Calculated properties

With PET-OMAD-S (machine-learned potential), we obtain for TiMoAl$_6$ (C2/m, monoclinic) a shear modulus (VRH average) of 80.03 GPa, a Hill-averaged Young's modulus of 197.0 GPa, a Voigt-Reuss-Hill Poisson ratio ν$_{VRH}$ of 0.231, an isotropic aggregate V$_P$ of 7.374 km s⁻¹, an isotropic aggregate V$_S$ of 4.363 km s⁻¹ and a Debye temperature Θ$_D$ from the average sound velocity of 582.2 K.

Calculations on antimony-site tellurium in cubic AlSb (with 12.5% tellurium) with DFT-PBE yield an a of 6.256 angstrom, an average of the 4 shortest interatomic distances from the doping site of 2.799 angstrom and a ΔV/V (per-atom volumes) of 1.163 %.

Calculations on a neutral titanium-on-niobium antisite defect in TiNbO$_4$ (P$\bar{4}$2$_1$m, tetragonal) (supercell size: 24 atoms, reference: pure elements) with RPBE (remark: doubtful: it includes the strain energy of another functional's geometry) yield an E$_{form}$ of -1.72 eV.

With DFT-PBEsol, we obtain for a chalcopyrite CdGeAs$_2$(110) slab (I$\bar{4}$2d, tetragonal) (slab thickness = 8.4 Å) a surface energy γ of 0.57 J/m2.

With DFT (LDA), we obtain for bismuth-site lead in BiSbBr$_6$ (R3, rhombohedral) (1 in every 4 substituted) (remark: doubtful: it includes the strain energy of another functional's geometry) a substitution energy of 0.60 eV.

Calculations on Mg6Te5Se (P31m) with DFT-PBE yield a m$_h$* (harmonic average over directions) of 0.472 m_0.

Calculations on a two-dimensional crystal of Hf$_2$ZrS$_3$Se$_3$ (Cm, monoclinic) (2-layer-thick film) with HSE06@PBE yield an ionization energy of 6.17 eV.

With PBE+SOC, we obtain for a sheet of Al2TeSe (R3m) (1 layer) (remark: doubtful) an ionization energy of 4.88 eV.